With GGA-PBEsol, we obtain for C5 Ge3 Pb4 Si4 (Imm2, orthorhombic) a formation energy of 0.61 eV per atom.